DFT results

ZrS2 (space group P21/m), (100) surface, 4.8 Å film by r²SCAN => E_surf 0.19 J m⁻²
Ti₂In₂N(11-20) (space group R-3m, rhombohedral), film thickness 6.2 Å by AM05 (remark: doubtful: it includes the strain energy of another functional's geometry) => E_surf 1.47 J m⁻²
KInTe₂(100) (space group I4/mcm, tetragonal), film thickness 17.1 Å by GGA-PBEsol => E_surf 0.20 J m⁻²
CdZn₂Se₃(010) (space group Cc, monoclinic), film thickness 6.1 Å by Stillinger-Weber (force field) => E_surf 0.87 J m⁻²